According to rVV10, V substituting for Hf in HfSe3 (P21/m) (1 in 8) has a D(E) averaged from about 0.4 eV below to about 0.4 eV above EF of 0.197 states/eV per atom, an electron spin polarization in an energy window around EF of 17.45 %, a net spin magnetisation per cell of 0.578 μB and a maximum local spin moment of 0.757 μB.
At the LAK level, the (100) surface of Rb₄OBr₂ (#139) (film thickness 8.1 Å) shows an ionization potential (IP) of 2.24 eV.
At the vdW-DF-C09 level, SnLaZn (#139) shows a calculated band gap Eg of 0.00 eV.
According to LDA, Hf_Sr (9-fold site) in InIr₂Sr₂Si (#99) (1 out of 8) has a D(E) averaged from about 0.4 eV below to about 0.4 eV above EF of 0.523 states/eV per atom.